First-principles data

HfSSe [P2, no. 3] | SOGGA (remark: doubtful: it includes the strain energy of another functional's geometry) | ΔEf: -1.0 eV/atom
B19 TiPd [Pmma, no. 51], uniaxially strained by -1% along [001] | r2SCAN | average DOS within approximately ±0.2 eV of the Fermi level: 1.080 states/eV per atom | Fermi velocity averaged over the Fermi surface: 3.180 10⁵ m/s | strain energy per atom: 0.931 meV atom⁻¹ | uniaxial stress (+ tensile, − compressive): -1.725 GPa
Pt4Ag2InGa [P4/mmm, no. 123], +2% (001) biaxial strain | vdW-DF2 | average DOS within approximately ±0.4 eV of the Fermi level: 0.291 states/eV per atom
In2Ge2O7 [Fd-3m] | HSE06 | computed minimum direct band gap: 3.195 eV; vs experimental value: In2Ge2O7 (C2/m): band gap 4.43 eV
HfPd2Se6 [C2/m] | rev-vdW-DF2 | average DOS within approximately ±0.2 eV of the Fermi level: 0.164 states/eV per atom
In3GaAl2Sb6 [Pmm2] | BLYP (remark: doubtful: the gap is so narrow that the bands may be crossed or inverted) | computed band gap: 0.1 eV
Ba2MnPtN [P4/mmm], at 4 GPa | PBEsol | net spin moment: 0.0 Bohr magnetons per atom
Pd3Au2Ga2 [C2/m, no. 12], uniaxially strained by -2% along [001] | HSE06 (remark: doubtful: the cells may differ in a second way, such as a distortion that only some of them made, so their differences needn't come from the stated change) | average DOS within approximately ±0.2 eV of the Fermi level: 0.271 states/eV per atom | strain energy per atom: -2.229 meV atom⁻¹ | uniaxial stress (+ tensile, − compressive): -0.607 GPa
B5P2AsSb2 [P1], P1 order with 56% unlike pairs | PBEsol | calculated Vickers hardness (empirical relation): 17.98 GPa | longitudinal sound velocity vl (polycrystalline): 7.599 km/s | polycrystalline shear wave velocity: 4.841 km/s | θD^el: 654.3 K
C20Br14N4 [P-1, no. 2], at 3 gigapascals | rVV10 | electron effective mass m*: 1.45 m0
Y3Sc3Al2N8 [R3m], +1.5% uniaxial strain along [1-100], other dimensions held | HISS | computed minimum direct band gap: 2.428 eV | strain energy per atom: 3.122 meV atom⁻¹ | uniaxial stress (+ tensile, − compressive): 5.650 GPa
Mn2CoIn [F-43m, no. 216] | PBEsol (remark: doubtful) | ΔEf: 0.2 eV/atom
Ba2CuO2F2 [I4/mmm, no. 139] | TM | average DOS within approximately ±0.2 eV of the Fermi level: 0.107 states/eV per atom
Gd2CN2O2 [P-3m1, no. 164], ε_biax = +1.5% in the (0001) plane, all other strains zero | PBEsol (remark: doubtful) | electron effective mass m*: 7.03 m0
Ti3W2Rh [I4/mmm], I4/mmm order with 56% unlike pairs | PBEsol | average DOS within approximately ±0.4 eV of the Fermi level: 0.864 states/eV per atom
Ta3Mo5 [P4/mmm, no. 123] | optB88-vdW (remark: doubtful: it includes the strain energy of another functional's geometry) | ΔEf: -0.2 eV/atom
VFeCoGe [P4mm, no. 99] | MACE-MPA-0 (machine-learned potential) | stiffness matrix element C44: 94.95 GPa | Poisson's ratio from the Hill-averaged bulk and shear moduli: 0.375 | longitudinal sound velocity vl (polycrystalline): 4.962 km/s | polycrystalline shear wave velocity: 2.222 km/s | θD^el: 327.3 K
ScTi4In5 [P4/mmm, no. 123] | PBEsol | net spin moment: 0.1 Bohr magnetons per atom
SiGe5O12 [Cm, no. 8] | GW (G0W0 from HSE06) | computed minimum direct band gap: 7.287 eV
HfTi2Fe3Ir3Ga3 [Imm2] | BEEF-vdW | average DOS within approximately ±0.4 eV of the Fermi level: 0.341 states/eV per atom
FeIrNi6 [P4/mmm, no. 123] | PBEsol | minimum optical phonon frequency ω_min at the Γ point (imaginary modes negative): 127.3 cm⁻¹
RhPdP [P4/nmm, no. 129] | HSE06 | minimum optical phonon frequency ω_min at the Γ point (imaginary modes negative): 33.53 cm⁻¹
InGa4As3P2 [R3m, no. 160] | PET-OMat-S (machine-learned potential) | stiffness matrix element C44: 32.45 GPa | Poisson's ratio from the Hill-averaged bulk and shear moduli: 0.253 | calculated Vickers hardness (empirical relation): 5.521 GPa | longitudinal sound velocity vl (polycrystalline): 4.818 km/s | polycrystalline shear wave velocity: 2.770 km/s | θD^el: 318.8 K
K3Zn2F7 [I4/mmm, no. 139] | TM | computed minimum direct band gap: 5.508 eV